Computed values

With r2SCAN + spin-orbit coupling, we obtain for DyLi$_{3}$Sb$_{2}$ (P$\bar{3}$m1, trigonal) (remark: The undoped crystal's own electrons and holes change the coefficient by 10 μV/K or more up to 10¹⁹ per cm³ at 300 K, up to 10²⁰ at 600 K and up to 10²⁰ at 900 K, and the second set's often at heavier doping and lower temperature too. Those values, of which some even have their sign reversed, hang on the overlap, and on giving electrons and holes the same relaxation time. r2SCAN can close a real gap. In the DFT code and without spin-orbit coupling, HSE06 gives these bands a gap of 0.12 eV) an intrinsic S at 300 K of -37 uV/K, an intrinsic S at 600 K of -34 uV/K and an intrinsic S at 900 K of -31 uV/K.

Calculations on CoMgSiO$_{4}$ olivine with r2SCAN+U yield an rms displacement of Mg along the a axis at 298 K of 0.068 Å, an rms vibrational amplitude of Mg in the b direction at 298 K of 0.075 Å, a square root of the c-axis mean-square displacement (MSD) of Mg at 298 K of 0.074 Å, an rms displacement of Co along the a axis at 298 K of 0.079 Å, an rms vibrational amplitude of Co in the b direction at 298 K of 0.068 Å and a square root of the c-axis mean-square displacement (MSD) of Co at 298 K of 0.064 Å.